Within r2SCAN+D3(BJ)-ATM, Cu2PS4 [I-42m, No. 121] ((001)-plane biaxial strain: +1.2%) is found to have a DOS near EF (about ±0.2 eV) of 0.927 states/eV per atom, a strain energy of 0.294 meV per atom and an average in-plane stress (tensile positive) of 0.145 GPa.